Calculated properties

When ordered Ta₀.₅Nb₀.₅Co₃Al₂ (space group I4/mmm) is calculated with HSE06, the formation energy per atom is -0.25 eV/atom.